DFT results

Within DFT-LDA, B3AlNAs2P (Amm2) (remark: doubtful: it includes the strain energy of another functional's geometry) is found to have a ΔE<sub>mix</sub> vs. Amm2 B<sub>3</sub>AlNP<sub>3</sub> and Amm2 B<sub>3</sub>AlNAs<sub>3</sub> of 31.58 meV atom⁻¹.